Simulation summary

With r2SCAN+rVV10, we obtain for F5H8N2NbO (C2/c) an electrons per atom (filled shells, N 2p) of 4.2, a band centre from the valence band top (filled shells, N 2p) of -5.84 eV, an electrons per atom (filled shells, H 1s) of 0.4, a band centre from the valence band top (filled shells, H 1s) of -5.94 eV, an electrons per atom (filled shells, Nb 4d) of 2.3 and a band centre from the valence band top (filled shells, Nb 4d) of -3.03 eV.